Simulation summary

DFT-HSE06 gives orthorhombic HfAl5 (Cmmm) (+2% uniaxial strain along [001], other dimensions held) (remark: without LO-TO splitting) a maximum zone-center phonon frequency (no LO-TO splitting) of 310 cm⁻¹.
DFT-r2SCAN predicts that tetragonal WSi (P4/nmm) (-1% uniaxial strain along [100]) (remark: without LO-TO splitting) has a maximum zone-center phonon frequency (no LO-TO splitting) of 391 cm⁻¹.
SCAN gives pyrophanite (manganese titanate) a net magnetization of 0.00 μ_B/atom.
DFT-HSE06 gives Cd3SeSTe (C2221) a computed band gap of 1.38 eV.
DFT-PBEsol gives H4PbNCl3 (R3) (at 4 GPa) an average volume per atom of 17.0 Å3/atom.
DFT-PBEsol predicts that trigonal KGaAsH (P3m1) has an electron band mass of 0.08 m_0.
DFT-r2SCAN predicts that orthorhombic Pt3Au6ZnHg2 (Cmm2) (+1% biaxial strain in the (100) plane) (remark: without LO-TO splitting) has a maximum zone-center phonon frequency (no LO-TO splitting) of 170 cm⁻¹.
WC+SOC predicts that tetragonal TaTi2Ru (P4/mmm) (on the lattice of ZrTi2Ru) has a DOS near EF (about ±0.2 eV) of 0.936 states/eV per atom and a mean carrier speed at the Fermi energy of 3.251 10⁵ m/s.
DFT-HSE06 predicts that LuSbO2 (C2/m) has a DOS near EF (about ±0.4 eV) of 0.168 states/eV per atom.
DFT-r2SCAN gives orthorhombic B4AlSb3As2 (Imm2) (+0.75% uniaxial strain along [001]) a lowest optical phonon frequency at Γ (imaginary shown as negative) of 60.74 cm⁻¹.
DFT-HSE06 gives hexagonal Ca2Ag8ZnHg (P-6m2) a DOS near EF (about ±0.4 eV) of 0.327 states/eV per atom.
DFT-r2SCAN gives tetragonal AlBN2 (P-4m2) (remark: doubtful: two programs disagree under PBEsol) a lattice thermal conductivity parallel to c (300 K) of 85.62 W/(m K).